DFT results

ωB97X-D3(BJ) predicts that gaseous AlHFCl⁻ (doublet, anion of: chlorofluorohydridoaluminium) has an Al–H separation of 1.627 angstrom, an Al–F separation of 1.711 angstrom, an Al–Cl separation of 2.228 angstrom, a Cl-Al-F bond angle of 107 °, a Cl-Al-H bond angle of 107 ° and a F-Al-H bond angle of 110 °.
ωB97X-D3(BJ) predicts that gaseous AlH(NH2)⁻ (singlet, anion of: amidohydridoaluminium) has a distance between the central Al atom and a coordinating H atom of 1.706 angstrom, an Al–N separation of 1.854 angstrom and a H-Al-N bond angle of 96 °.
ωB97X-D3(BJ) predicts that gaseous AlH2(NH2)⁺ (doublet, cation of: amidodihydridoaluminium) has a distance between the central Al atom and a coordinating H atom of 1.556 angstrom, an Al–N separation of 1.959 angstrom, an angle between two Al–H bonds of 145 ° and a H-Al-N bond angle of 108 °.
ωB97X-D3(BJ) gives gaseous AlH(OH)2 (name: hydridodihydroxoaluminium) a distance between the central Al atom and a coordinating H atom of 1.569 angstrom, a distance between the central Al atom and a coordinating O atom of 1.699 angstrom, a θ_min(H–Al–O) of 119 °, a largest ∠H–Al–O of 123 ° and an angle between two Al–O bonds of 118 °.
ωB97X-D3(BJ) gives the silylation channel of the gas-phase AlH(CH3)2 + Si2H6 reaction leading to Al(SiH3)(CH3)2 + SiH4 an internuclear separation of the reacting Al–H bond in the first reactant of 1.59 angstrom, a BO_Mayer(Al–H) of the reacting bond in reactant 1 of 0.94, a first reactant's Hirshfeld charge on aluminum of 0.55 e, a reactive silicon–silicon bond length in the second reactant of 2.33 angstrom, an order of the reacting silicon-silicon bond in the second reactant from Mayer analysis of 0.95 and a q_Hirshfeld(Si) at the reaction site in reactant 2 of 0.2 e.
PBE0-D3(BJ) gives gaseous AlH2Br an Al-H bond length (central atom to ligand) of 1.574 angstrom, an Al-Br bond length (central atom to ligand) of 2.252 angstrom, an IAO partial charge of the central Al atom of 0.77 e and a Bader charge of the central Al atom of 2.24 e.
ωB97X-D3(BJ) gives gaseous AlHBr⁻ (singlet, anion of: bromohydridoaluminium) an Al–H separation of 1.685 angstrom, an Al–Br separation of 2.483 angstrom and a Br-Al-H bond angle of 94 °.
ωB97X-D3(BJ) gives gaseous AlH3(PH3) (name: trihydrido(phosphine)aluminium) a distance between the central Al atom and a coordinating H atom of 1.595 angstrom, an Al–P separation of 2.508 angstrom, an angle between two Al–H bonds of 118 ° and a H-Al-P bond angle of 97 °.
ωB97X-D3(BJ) predicts that gaseous AlH3(py) (name: trihydrido(pyridine)aluminium) has a distance between the central Al atom and a coordinating H atom of 1.604 angstrom, an Al–N separation of 2.037 angstrom, a smallest angle between two Al–H bonds at the same Al atom of 116 °, a largest ∠H–Al–H of 118 °, a θ_min(H–Al–N) of 100 ° and a largest ∠H–Al–N of 101 °.
ωB97X-D3(BJ) gives gaseous AlH3(NCMe) (name: (acetonitrile)trihydridoaluminium) a distance between the central Al atom and a coordinating H atom of 1.597 angstrom, an Al–N separation of 2.050 angstrom, an angle between two Al–H bonds of 118 ° and a H-Al-N bond angle of 99 °.
ωB97X-D3(BJ) predicts that gaseous AlH2(OtBu)⁺ (doublet, cation of: (tert-butoxo)dihydridoaluminium) has a distance between the central Al atom and a coordinating H atom of 1.559 angstrom, an Al–O separation of 1.771 angstrom, an angle between two Al–H bonds of 140 °, a θ_min(H–Al–O) of 109 ° and a largest ∠H–Al–O of 111 °.
ωB97X-D3(BJ) predicts that gaseous AlH(NH2)2 (name: diamidohydridoaluminium) has a distance between the central Al atom and a coordinating H atom of 1.578 angstrom, a distance between the central Al atom and a coordinating N atom of 1.773 angstrom, a H-Al-N bond angle of 120 ° and an angle between two Al–N bonds of 120 °.
ωB97X-D3(BJ) predicts that gaseous AlH2(SMe)⁻ (doublet, anion of: dihydrido(methanethiolato)aluminium) has a distance between the central Al atom and a coordinating H atom of 1.627 angstrom, an Al–S separation of 2.289 angstrom, an angle between two Al–H bonds of 114 °, a θ_min(H–Al–S) of 106 ° and a largest ∠H–Al–S of 108 °.
ωB97X-D3(BJ) predicts that gaseous AlH2(vinyl) (name: dihydrido(vinyl)aluminium) has a distance between the central Al atom and a coordinating H atom of 1.585 angstrom, a distance between the central Al atom and a coordinating C atom of 1.937 angstrom, a θ_min(C–Al–H) of 117 °, a largest ∠C–Al–H of 122 ° and an angle between two Al–H bonds of 121 °.
ωB97X-D3(BJ) predicts that the reactant complex of the gas-phase ligand exchange MoH2Cp2 + AlCl3 → MoHCp2Cl + AlHCl2 (spin multiplicity 1) has a d(Al–H) for the bond formed by the reaction of 1.95 angstrom and a bond order (Mayer) of the Al–H bond formed on going from reactants to products of 0.20.
ωB97X-D3(BJ) predicts that gaseous AlH(OH)⁻ (singlet, anion of: hydrido(hydroxo)aluminium) has a distance between the central Al atom and a coordinating H atom of 1.737 angstrom, an Al–O separation of 1.797 angstrom and a H-Al-O bond angle of 96 °.
ωB97X-D3(BJ) gives gaseous AlH2(nBu)⁺ (doublet, cation of: butyldihydridoaluminium) a distance between the central Al atom and a coordinating H atom of 1.559 angstrom, a distance between the central Al atom and a coordinating C atom of 2.236 angstrom, a θ_min(C–Al–H) of 105 °, a largest ∠C–Al–H of 106 ° and an angle between two Al–H bonds of 141 °.
ωB97X-D3(BJ) gives gaseous AlHEt2⁻ (doublet, anion of: diethylhydridoaluminium) (remark: the ion is at best metastable) a distance between the central Al atom and a coordinating H atom of 1.646 angstrom, a distance between the central Al atom and a coordinating C atom of 2.020 angstrom, an angle between two Al–C bonds of 110 °, a θ_min(C–Al–H) of 110 ° and a largest ∠C–Al–H of 111 °.
ωB97X-D3(BJ) predicts that the reactant complex of the gas-phase ligand exchange WH2Cp2 + Al(CH3)2Cl → WHCp2Cl + AlH(CH3)2 (spin multiplicity 1) has a d(Al–H) for the bond formed by the reaction of 1.93 angstrom and a bond order (Mayer) of the Al–H bond formed on going from reactants to products of 0.17.
ωB97X-D3(BJ) predicts that gaseous AlH2(NH2) (name: amidodihydridoaluminium) has a distance between the central Al atom and a coordinating H atom of 1.581 angstrom, an Al–N separation of 1.769 angstrom, an angle between two Al–H bonds of 124 ° and a H-Al-N bond angle of 118 °.
ωB97X-D3(BJ) predicts that gaseous AlH⁺ (doublet, cation of: aluminium monohydride) has an Al–H separation of 1.607 angstrom.
PBE0-D3(BJ) gives gaseous AlH2 an Al-H bond length (central atom to ligand) of 1.601 angstrom, an IAO partial charge of the central Al atom of 0.43 e and a Bader charge of the central Al atom of 1.45 e.
PBE0-D3(BJ) predicts that gaseous [AlH2(OiPr)]2 has an Al-H bond length (central atom to ligand) of 1.589 angstrom, an Al-O bond length (central atom to ligand) of 1.846 angstrom, an IAO partial charge of the central Al atom of 0.88 e, a Bader charge of the central Al atom of 2.37 e and a r(M···M) between the two central atoms of 2.800 angstrom.
ωB97X-D3(BJ) gives the activated complex through which SiH2Cl2 and AlI3 exchange ligands in the gas phase to form SiHCl2I and AlHI2 (via the spin-singlet route) a distance between the Al and H atoms of the bond being made of 1.61 angstrom and a Mayer's bond order for the nascent aluminum-hydrogen bond of 0.65.